formula & symmetry & case & method & remark & result \\
\hline
ordered W0.5Mo0.5O3 & P2_1/m & -2% uniaxial strain along [001] & DFT-PBE & - & hole mass (harmonic mean over directions) 1.738 m_e \\
Cs2PbSnBr6 & P4/m & - & PBE0@PBE & - & theoretical smallest direct gap 2.303 eV \\
ordered In0.75Ga0.25N & P3m1 & - & SevenNet-l3i5 (machine-learned potential) & - & volume 15 Å³/atom \\
Ni5AuZn6 & Pmmm & +3% biaxial strain in the (100) plane & SevenNet-0 (machine-learned potential) & doubtful: it relaxed to a cell whose proportions differ from the given one's by over 8% & energy relative to the unstrained cell 0.143 meV/atom; mean in-plane stress, positive in tension -0.217 GPa \\